Calculated properties

r²SCAN-D4/SMD//B3LYP-D4 gives the reaction SiF$_3$(CH(SiH$_3$)$_2$) + H$_2$O = SiF$_3$(OH) + SiH$_3$(CH$_2$SiH$_3$) (aqueous, as written) (pure water as a continuum only, non-dissociated solutes at 1 mol/L) (remark: checked against only a few measurements) a reaction free energy at 25 °C of -87.9 kJ/mol.

r²SCAN with HSE06 band edges gives La on B's site in Al7BN8 (Cm) (an ordered alloy) (remark: the carriers may be the host's own; a further charge may be stable) a lowest thermodynamically stable charge state of 0.00 e.

rev-vdW-DF2 gives an R-type MoSe$_2$ homobilayer switching from AbA BcB to AbA CaC stacking by interlayer sliding (compressed along the stacking direction at 8 GPa, stacking written bottom first, anions in caps) (remark: not checked against measurements) a cell parameter a (kept at the isolated-layer value) of 3.294 Å, a change in the electrostatic potential step (top vacuum minus bottom vacuum) of 249.7 mV, a 2D switchable OOP polarization (half the absolute change in dipole moment per area) of 1.105 pC/m, a single-layer 2D elastic constant C$_{11}$ of 115.6 N/m and a single-layer 2D elastic constant C$_{12}$ of 25.0 N/m.

HSE06 (partly with r²SCAN force constants) + T-matrix and Boltzmann transport gives the As$_{N}$ defect in beta-trisilicon tetranitride (P6$_3$/m) (neutral off-center As on the N 6h site, 1×10²⁰ defects/cm³, directionally averaged) (remark: the same calculation in r2SCAN missed its lab check; may not be converged in the phonon mesh; this method makes the pure crystal's conductivity far too high) a phonon thermal conductivity at 200 K of 99.9 W/(m K), a phonon thermal conductivity at 400 K of 59.4 W/(m K) and a phonon thermal conductivity at 600 K of 44.0 W/(m K).

r²SCAN predicts that platinum replacing silicon at the Frank partial dislocation bordering an inserted extra plane in elemental silicon (Fd$\bar{3}$m) (Burgers vector 1/3⟨111⟩, line along ⟨110⟩, fault plane (111), core structure: 5/7 ring, with every atom fourfold, one defect per 15.4 Å of line) has a nearest-neighbor distance of Pt in bulk, q = 0 of 2.33 Å, a Lowdin charge of Pt, bulk defect in charge state 0 of 0.39 e and a relaxation volume in the bulk, charge state 0 of -2.2 Å^3.

rev-vdW-DF2 gives the Si-terminated C49-TiSi$_2$(021) slab (cell edges a < c < b) with adsorbed SiHCl$_3$ a change in zero-point vibrational energy (ZPVE) upon adsorption of 0.02 eV, a Bader net charge Q$_{ads}$ of -0.05 e, a work function change upon adsorption at one adsorbate per 1.36 nm² of -0.25 eV and a highest harmonic vibrational frequency of the adsorbate of 2235 1/cm.

ωB97M-V//ωB97X-D3(BJ) gives gas-phase decomposition of the Nb(SH)$_4$⁻ anion to SH⁻ and neutral Nb(SH)$_3$ (remark: not checked against measurements; a ground state's spin is unsure) a fragmentation energy at 0 K of 3.11 eV.

ωB97M-V//ωB97X-D3(BJ) gives the gas-phase ion-pair formation e⁻ + Ru(allyl)2(CO)2 → Ru(allyl)(CO)2⁻ + allyl⁺ + e⁻ (remark: not checked against measurements) a minimum energy thermochemically required for the reaction at 0 K of 8.86 eV.

DFT-LDA predicts that wurtzite AlN with Mg on 8.33% of the cation sites and Ta on 4.17% of the cation sites (stress-free, one quasi-random Al42Mg4Ta2N48 cell) (remark: the same calculation in r2SCAN+rVV10 missed its lab check) has a kt2 (electromechanical coupling) of 11.0 %.

LAK on r²SCAN geometries predicts that a Ga atom (bonded to 4 O; 3.07 Å from the defect) at interstitial H (charge -1; as H on metal; nearest metals Ga at 1.7 Å, Zn at 1.7 Å, Zn at 2.8 Å, Ga at 3.1 Å and Zn at 3.2 Å) in InGaZnO$_4$ in the amorphous state (remark: such values missed their lab check; a learned potential made the glass; usually not the lowest form at this charge) has a ⁷¹Ga QCC (C_Q) of 18.4 MHz.

RPBE ΔSCF on r²SCAN+rVV10 geometries gives an N atom (bonded to 2 C and Al; one of 3 alike) of intact adsorbed Al(NMe2)3 on Ru(0001) with one hcp-bound O atom per four top-layer Ru atoms (2×2 periodicity) (θ = 0.99 nm⁻²) (remark: its lab check passed, but had no case like this) an E$_B$(N 1s) (E$_F$ = 0, calibrated to one experimental line) of 397.68 eV.

r²SCAN+rVV10//rev-vdW-DF2 predicts that the reaction SiH2OH* → SiHOH* + H* on Si-terminated hexagonal MoSi2(10-11) (remark: not checked against measurements; the surface itself rearranges) has an energy of reaction with all species adsorbed separately of -0.42 eV.

r²SCAN-D4//ωB97X-D3(BJ) gives the gas-phase dissociative electron attachment e⁻ + IrF(CO)3 → IrF(CO)2⁻ + CO (remark: not checked against measurements) a minimum energy thermochemically required for the reaction at 0 K of -0.45 eV.

HSE gives interstitial H near the interface of monoclinic ZrO2(001) on amorphous SiO2 (0.9 Å into the amorphous SiO2 from interface 1, bonded to 1 O at charge +1, bonded to 1 Si at charge -1) (remark: one site in one model; the H stays a proton, with its electrons on the stack's own atoms) a net spin moment, q = 0 of 1 μ_B, a shortest bond distance from the H atom, to a neighbouring O, charge state 0 of 0.968 Å, an IAO charge of the H atom, charge state 0 of 0.43 e and a Hirshfeld spin on the main spin-bearing atom, Zr, q = 0 of 0.47 μ_B.

PBE0-D3(BJ) predicts that the gas-phase reaction Co(EtCp)2 + H2 → Co(EtCp)H + EtCpH (remark: a ground state's spin is unsure) has a size of the imaginary frequency along the reaction coordinate at the transition state of 1122 1/cm, a TS H-H distance (bond cleaved) of 1.205 Å, a breaking Co-C bond length in the transition state of 2.565 Å, a d$_{TS}$(C-H), forming bond of 1.388 Å and a d$_{TS}$(Co-H), forming bond of 1.511 Å.

r²SCAN predicts that the (Zn$_{Ga}$–H$_{i}$) defect complex in gallium mononitride (charge 0, C3v symmetry, local vibrational mode: the highest of 3, mainly a stretch of N-H) has a Δω$_{harm}$ (H→D at the defect) of -956.4 1/cm, a H/D wavenumber ratio in the harmonic approximation on deuteration of the defect of 1.374 and a harmonic ¹⁴N → ¹⁵N isotope shift for an N atom 1.01 Å from the defect H atom of -6.6 1/cm.

r²SCAN predicts that the N$_{i}$ defect in cubic calcium difluoride (remark: the spin is unsure; a lower state may be missing; the guest may have taken a host atom's site) has a number of unpaired electrons per defect of charge -3 of 0.0.

LAK on r²SCAN+rVV10 geometries predicts that 2H-phase MoS$_2$ (P63/mmc) with 4.17% V-for-Mo substitution (dopant concentration 7.7×10²⁰ cm⁻³) (layered bulk, neutral dopants in a periodic supercell, undoped r2SCAN+rVV10 lattice parameters, without SOC) (remark: the same calculation in HSE06 missed its lab check) has a computed doped-minus-undoped band gap difference using the host-like band edges of -0.053 eV.

r²SCAN-D4//ωB97X-D3(BJ) gives an intermediate of the gas-phase ligand exchange MoHCp(CO)3 + AlH3 → MoH2(CO)3 + AlH2Cp (singlet state, after bond formation but before bond cleavage) (remark: not checked against measurements) an enthalpy change from the free reactants at 298 K of -23.9 kJ/mol.

RPBE//rev-vdW-DF2 gives Co(CH$_2$CHCH$_2$)(CO)* → Co(CO)* + CH$_2$CHCH$_2$* on Co/Si-terminated CoSi$_2$(110) (remark: this method puts whole depositions too far uphill) an energy of reaction with all species adsorbed separately of -1.29 eV.

r²SCAN on r²SCAN+rVV10 geometries gives one Kr atom in a-C:H (36 at.% H, C$_{96}$H$_{54}$) (most stable site in a single supercell, center 2.38 Å from the nearest unperturbed host atom, shortest guest–host distance d(Kr–H) = 2.60 Å) (remark: not checked against measurements; the glass is a bond-switching model) an incorporation energy E$_{inc}$ (free-gas reference, negative means bound) of 0.43 eV.

LAK on r²SCAN geometries gives an O atom (bonded to 1 In and 2 Ga; 2.81 Å from the defect) at an O vacancy (charge 0; the missing O was bonded to 3 In; nearest metals In at 1.8 Å, In at 2.0 Å, In at 2.0 Å, Ga at 3.2 Å and In at 3.6 Å) in amorphous indium-gallium oxide (1:1 In:Ga) (remark: such values missed their lab check; a learned potential made the glass) a NQCC C_Q for ¹⁷O of 5.63 MHz.

HSE06 on r²SCAN geometries predicts that an O atom (bonded to 1 In and 2 Ga at 1.80 to 2.12 Å) in amorphous In-Ga-Zn oxide (In:Ga:Zn = 3:1:1) (defect-free, quenched sample 1) (remark: such values missed their lab check; a learned potential made the glass) has a NQCC C_Q for ¹⁷O of 6.02 MHz.

HSE gives an adatom of B on free-standing monolayer 2H-WSe2 (remark: the same atoms are lower as another defect; not checked against measurements) a ΔH$_f$ for q = 0 with α-B as the reservoir of 4.25 eV.

transition-state theory on r²SCAN+rVV10 predicts that one Kr atom in fluorosilicate glass (SiOF) with 7 atomic percent fluorine (model composition Si$_{36}$F$_8$O$_{68}$) (remark: not checked against measurements; the glass is a bond-switching model; may hold only below about 10^5 Pa; uncertain by an order of magnitude or more; a real film may be far more permeable) has a log10 of the permeability coefficient in mol/(m·s·Pa) at infinite dilution and 25 °C, median over 5 simulation cells of -30.1.

HSE06 on r²SCAN+rVV10 geometries gives a Pca2_1 HfO$_2$ (001) slab in vacuum (6 cation layers) (c as the polar axis, uptake of 1 H$_2$O per surface plus transfer of 1 H⁺ from the positive to the negative surface, cell area 26 Å²) (remark: not checked against measurements; sensitive to the arrangement of H; the k-mesh can miss a band edge) a bulk-based EA of the positively polarized surface of 1.52 eV and a χ (bulk CBM, P⁻ surface) of 0.22 eV.

ωB97M-V/C-PCM//B3LYP-D4 gives Ge-O bond breaking by H$_3$PO$_4$(aq) in a cluster model of germanium (GeH(GeH$_3$)$_2$-OH) (associative pathway, 3 additional explicit waters, etchant concentration 1 mol/L) (remark: this method missed its lab check; no saddle was found, so a constrained structure stands in for it) a free energy of the Ge–O bond-forming transition state TS1 relative to the isolated reactants at 25 °C of 65.4 kJ/mol and a relative free energy of TS2 at 25 °C (Ge-O cleavage, separated reactants taken as zero) of 21.6 kJ/mol.

harmonic transition-state theory on RPBE//rev-vdW-DF2 predicts that CH$_2$CH* → CH$_2$* + CH* on Al/Ir-terminated IrAl(110) has a log10 k$_f$(200 °C) in s⁻¹ of -2.3, a log10 k$_f$(300 °C) in s⁻¹ of 0.4, a log10 k$_f$(400 °C) in s⁻¹ of 2.3 and a log10(k$_{rev}$/s⁻¹) at 300 °C, per site at unit coverages of 5.8.

r²SCAN+rVV10 gives a substrate-free ZrO$_2$ film 3 cation layers thick, cut parallel to the (101) plane of the tetragonal P42/nmc crystal (Miller indices referred to a 3.6 × 3.6 × 5.2 Å cell, clean surface) (remark: not checked against measurements) an average Bader charge on the cations of cation plane 1, counting inwards from the surface (mean of the two sides) of 2.67 e and an average Bader charge on the cations of cation plane 2, counting inwards from the surface (mean of the two sides) of 2.70 e.

ωB97X-D3(BJ) gives the bimolecular gas-phase abstraction step SiCl$_3$ + TiBr$_4$ → SiBrCl$_3$ + TiBr$_3$ a 298 K reaction entropy at 1 bar of 9.6 J/(mol K) and a zero-point energy difference (products minus reactants) of 0.9 kJ/mol.

vdW-DF2 gives H$_2$S on clean Nb(110) (molecular adsorbate, areal density 0.81 nm⁻²) (remark: the same calculation in r2SCAN+rVV10 missed its lab check; at best metastable, as a reacted form is lower in r2SCAN+rVV10) a ΔE$_{ads}$ (negative means binding) of -0.64 eV.

TASK on r²SCAN geometries predicts that P6_3mc GaN with a substitutional Sn_Ga concentration of 6.1×10²⁰ cm⁻³ (1.39% of Ga sites) (neutral dopants on a regular lattice, r2SCAN cell of the dopant-free crystal, SOC off) (remark: the same calculation in HSE06 missed its lab check) has a Fermi level position with respect to the valence band edge (E$_F$ − E$_v$) of 3.767 eV, an upward shift of the absorption onset energy of 0.911 eV, an optical effective mass of electrons m*$_{opt}$ of 0.391 m0 and an unscreened free-carrier plasma energy of 1.47 eV.